Calculated properties

CoNi2, (001)-oriented slab, t ≈ 10 Å, outermost Ni atoms replaced with Si
functional: HSE03
theoretical band gap: 0.00 eV